Calculated properties

formula & case & method & remark & E$_a$ relative to separately adsorbed reactants [eV] \\
\hline
the reaction Si3H8* + F* → SiH3SiH2SiH2* + HF* on Si-terminated hexagonal MoSi2(10-11) & - & rev-vdW-DF2 & this method missed its lab check; the surface itself rearranges & 1.62 \\
surface step NH$_3$* + I* → NH$_2$* + HI* on the (111) face of molybdenum & - & RPBE//rev-vdW-DF2 & the barrier may be too low, as DFT didn't follow the whole path; the saddle is mainly another motion than the bond's breaking & 2.38 \\
reaction Ru(chd)(CO)3* + O* → Ru(chd)(CO)2* + CO2* on Ru(10-15) & chd: 1,3-cyclohexadiene & optB88-vdW//rev-vdW-DF2 & the same calculation in rev-vdW-DF2 missed its lab check; the barrier may be far too high, as the path may not begin at the reactant's lowest pose; only an estimate, as no saddle converged & 1.44 \\
surface step N$_2$H$_4$* + Cl* → NH$_2$NH* + HCl* on the (100) face of rhodium & - & rev-vdW-DF2 & this method missed its lab check; only an estimate, as no saddle converged; a reactant or product has no intact minimum & 1.67 \\
*Si$_2$H$_6$ + *Cl → *SiH$_3$SiH$_2$ + *HCl on tetragonal WSi$_2$(112), Si-terminated, with 8.0 Cl/nm² preadsorbed & in-plane cell area 1.24 nm² & rev-vdW-DF2 & this method missed its lab check on clean surfaces' barriers; the surface itself rearranges; the layer rearranges into a lower form than its reference; the layer has a lower arrangement that the search missed; the barrier may be too high, as the path starts above the reactants' lowest state; the layer rearranges into a higher form than its reference, and a lower one may exist; may include a further rebuilding of the surface & 2.09 \\
surface step CH$_3$N(C)CH$_2$C(CH$_3$)O* + O* → CH$_3$N(C)CH$_2$C(CH$_2$)O* + OH* on the (111) face of nickel & - & rev-vdW-DF2 & this method missed its lab check; the barrier may be too low, as DFT didn't follow the whole path & 0.68 \\
reaction Ni(Cp)* + H* → Ni* + CpH* on Ni/Si-terminated NiSi(010) (axes b < a < c) & - & optB88-vdW//rev-vdW-DF2 & the same calculation in rev-vdW-DF2 missed its lab check; the surface itself rearranges; the saddle is only one stage's, and another may be higher; DFT didn't follow the whole path & 0.94 \\
the reaction cyclo[C(CH2CH)CHCHCHCH]* + O* → cyclo[C(CH2C)CHCHCHCH]* + OH* on Ir(100) & - & r2SCAN+rVV10//rev-vdW-DF2 & the same calculation in rev-vdW-DF2 missed its lab check; a lower minimum lies just before the saddle & 0.49 \\